DFT results

Calculations on ZnSnN2 [R3m, rhombohedral] (under biaxial strain of -2% in the (0001) plane) with r2SCAN yield an E_strained − E_unstrained of 11.94 meV/atom and a mean in-plane stress (negative in compression) of -7.034 GPa.

Calculations on fluorite-type NiSi2 (under biaxial strain of +3% in the (111) plane) with PBE yield an electronic DOS g(E_F) of 0.324 states/eV per atom, a ⟨v_F⟩ of 6.575 10⁵ m/s and a mean in-plane stress (negative in compression) of 7.165 GPa.

Calculations on YScIn2N4 [R-3m, rhombohedral] (-1.5% uniaxial strain parallel to [11-20]) with PBEsol yield a static k value of 43.2.

Calculations on ordered Zr0.25Hf0.75O2 [Pmmm, orthorhombic] with PBEsol yield a lattice parameter along the a axis of 3.209 angstrom, a b lattice parameter of 6.815 angstrom, a lattice parameter c of 6.822 angstrom, a crystallographic density D_x of 8.399 g/cm^3 and an average nearest-neighbor distance ⟨d_NN⟩ of 2.078 angstrom.

Calculations on MnCd2ZnO4 [P3m1, trigonal] with PET-OMat-S (machine-learned potential) yield a c44 of 22.55 GPa, a ν_VRH of 0.386, a speed of sound (longitudinal, polycrystalline) of 4.878 km s⁻¹, a speed of sound (shear waves, polycrystal) of 2.101 km s⁻¹ and an elastic Debye temperature θ_D of 285.6 K.

With PBEsol, we obtain for trigonal Te [P3121] (-0.75% biaxial strain in the (10-10) plane) an E_strained − E_unstrained of 0.765 meV/atom and a mean in-plane stress (negative in compression) of -0.491 GPa.

With r2SCAN, we obtain for ordered PtPdGe0.5Si1.5 [Pm, monoclinic] a density of states N(E) averaged over approximately E_F ± 0.2 eV of 0.256 states/eV per atom.

With MACE-MPA-0 (machine-learned potential), we obtain for ordered InP0.6As0.4 [I-4m2, tetragonal] (+1% uniaxial strain parallel to [100]) an E_strained − E_unstrained of 0.607 meV/atom and an axial stress under uniaxial loading (tensile positive) of 0.699 GPa.

With PBE, we obtain for BaPbZr2O6 [Pmm2, orthorhombic] (-1.6% uniaxial strain parallel to [001]) an atomic volume of 15.1 Å³/atom.

Calculations on a 2D form of BSb (+1% equibiaxial in-plane strain) with LDA (remark: without LO-TO splitting) yield a highest optical phonon frequency at Γ of 704 1/cm.

With HSE06@PBE, we obtain for Si2N2O [Cmc21, orthorhombic] (under uniaxial strain of +2% in the [001] direction, other dimensions fixed) a calculated direct band gap of 6.315 eV.

Calculations on Sc5FeN6 [P-3m1, trigonal] with AM05 yield a magnetic moment per atom of 0.08 μ_B/atom.

Calculations on ordered Hf0.5Ti0.5O2 [P-3m1, trigonal] with HSEsol yield a calculated band-gap energy of 5.02 eV. Measurements on Hf0.5Ti0.5O2 (orthorhombic, Pbcn) find an optical gap of 3.42 eV (film, annealed, indirect allowed transition, XPS Hf:Ti 0.38:0.62, optical absorption).

Calculations on PbCdSeTe [R3m] (at 6 GPa) with HSE06 yield a calculated band-gap energy of 0.23 eV.

Calculations on SiCO4 [C2, monoclinic] with r2SCAN yield a calculated band-gap energy of 6.98 eV.

With PBE, we obtain for pyrochlore Y2Hf2O7 [Fd-3m] (-1% uniaxial strain along [001]) an atomic volume of 13.2 Å³/atom.